Q: What does HISS give for the (100) surface of NaCd2InS4 (I-42m) (15.1 Å film)?
A: The theoretical electronic band gap is 2.63 eV.

Task: estimate the LDA result for Pt5Nb2Ta2 (Immm).
Answer: theoretical electronic band gap 0.00 eV

When bulk Tl2Pd (C16, I4/mcm) is measured, the band gap is 0 eV (a metal, no gap).
Task: estimate the r2SCAN result for the (101) facet of Tl2Pd (I4/mcm) (film 10.9 angstroms in thickness).
Answer: theoretical electronic band gap 0.00 eV

Task: estimate the HSE06 result for the (001) facet of Au3Hf2 (P4/nmm) (film 14.9 angstroms in thickness).
Answer: theoretical electronic band gap 0.00 eV

Task: estimate the optB88-vdW result for a (110)-cut slab of Ag5La4Sr (around 8 Å in thickness).
Answer: theoretical electronic band gap 0.00 eV

Task: estimate the HSE06 result for the (101) facet of Li2GeF6 (P42/mnm) (film 8.1 angstroms in thickness).
Answer: theoretical electronic band gap 8.89 eV

Task: estimate the r²SCAN+SOC result for InIrY2 (P4/mmm).
Answer: theoretical electronic band gap 0.00 eV

Q: What does HSE03 give for Ti8Al (I4/mmm)?
A: The theoretical electronic band gap is 0.00 eV.